1. 1T-PtS2: HSE06+D3(BJ) calculated smallest direct gap 1.599 eV
2. HfCoPdIn (F-43m): PBEsol (remark: doubtful) net moment 0.17 μB/atom
3. tetragonal Li5PTe (P4/mmm, tetragonal): HSE12 calculated band gap 1.98 eV
4. tetragonal Co4PtPd2Ni3 (P4mm, tetragonal): LDA calculated band gap 0.00 eV